Calculated properties

Sc7Cr8RhTe8O48 in P-1 was studied in r2SCAN+U, where its heat of formation equals -2.21 eV per atom.
Within DFT (r2SCAN), Pd2AgAl in P4/mmm is found to have a heat of formation of -0.62 eV per atom.
BiMg16In7P8N32 in Cm was studied in r2SCANh, where its heat of formation equals -0.83 eV per atom.
Mn11Sn8 in Pnma was studied in DFT (r2SCAN), where its heat of formation equals 0.03 eV per atom.
Tl16Hg7TcTe16 in P1 was studied in DFT (r2SCAN), where its heat of formation equals -0.23 eV per atom.
Sc2ZrN in Immm was studied in r2SCAN+rVV10, where its heat of formation equals -1.03 eV per atom.
Ag8Mg3Ga4MoF28 in Pm was studied in DFT (r2SCAN), where its heat of formation equals -2.43 eV per atom.
Ba2HfTiO6 in Fm-3m was studied in r2SCAN+rVV10, where its heat of formation equals -3.61 eV per atom.
Within DFT (r2SCAN), rubidium manganate(VI) in Pnma is found to have a heat of formation of -1.82 eV per atom.
Within DFT (r2SCAN), La6Mg6Pd6H in P-6 (ISPIN = 1) is found to have a heat of formation of -0.64 eV per atom.
Within DFT (r2SCAN), HfZr2Mn9 in P3m1 is found to have a heat of formation of -0.10 eV per atom.
Ca12Ag5In in Immm was studied in DFT (r2SCAN), where its heat of formation equals -0.26 eV per atom.
W4Mo in I4/m was studied in DFT (r2SCAN), where its heat of formation equals 0.00 eV per atom.
Within DFT (r2SCAN), KErW in C2/c is found to have a heat of formation of -2.79 eV per atom.
MnNbSe5 in P21/m was studied in r2SCAN+rVV10, where its heat of formation equals -0.74 eV per atom.
Within r2SCAN+U, LaFe(BO3)2 in R-3 is found to have a heat of formation of -2.79 eV per atom.
Within r2SCAN+rVV10, KSc4S6 in Cmcm is found to have a heat of formation of -2.11 eV per atom.
CaMg12Cd3Te16 in I-43m was studied in HSEsol, where its heat of formation equals -0.95 eV per atom.
Hf2MoIn in Fm-3m was studied in r2SCAN+rVV10, where its heat of formation equals -0.17 eV per atom.
Within r2SCAN+rVV10, BiSc6S4 in Cmcm is found to have a heat of formation of -1.74 eV per atom.
Within r2SCAN+rVV10, Sr3Rh2Sb3 in Cmcm is found to have a heat of formation of -0.91 eV per atom.
ε1-tricopper germanide was studied in DFT (PBEsol), where its heat of formation equals -0.04 eV per atom.
Within DFT (r2SCAN), NiIn7V8O32 in C2/m is found to have a heat of formation of -2.21 eV per atom.
Within DFT (r2SCAN), Co5Ru11 in P4/mmm is found to have a heat of formation of 0.24 eV per atom.